orthorhombic Ir3Mn (space group Cmcm); LDA (remark: doubtful: it includes the strain energy of another functional's geometry); formation energy -0.14 eV per atom
rhombohedral RhKCl6 (space group R-3); SevenNet-0 (machine-learned potential) (remark: doubtful: it relaxed to a cell whose proportions differ from the given one's by over 8%); lowest q = 0 optical phonon frequency ν_opt (minus sign if imaginary) 10.58 cm-1